According to r²SCAN, baddeleyite-type NbON has a mean phonon frequency (Nb) of 248 cm-1, a mean phonon frequency (O) of 446 cm-1 and a mean phonon frequency (N) of 566 cm-1.
At the r²SCAN level, AgCuF6 [P312] shows a mean phonon frequency (Ag) of 198 cm-1, a mean phonon frequency (Cu) of 279 cm-1 and a mean phonon frequency (F) of 300 cm-1.